Computed values

Compound; System; Method; Remark; lg θeq for molecular adsorption at 250 °C, with no reactions considered
bare TiN(100); (benzene)(1,3-cyclohexadiene)ruthenium adsorbed, 1.16 nm² cell, gas at 10 Pa; transition-state theory on optB88-vdW//r2SCAN+rVV10; "not checked against measurements; the adsorbed molecule has a nearly broken bond"; -3.8
OH-terminated amorphous Al2O3 (7.2 groups/nm²) with Mo(C6H6)* from Mo(C6H6)2 adsorption (C6H6 given off as the byproduct); H2 adsorbed, 1.11 nm² cell, gas at 10 Pa; transition-state theory on optB88-vdW//r2SCAN+rVV10; "not checked against measurements; one patch of a glass that a learned potential made; the precursor's own reaction is doubtful; the slab has a lower form"; -8.4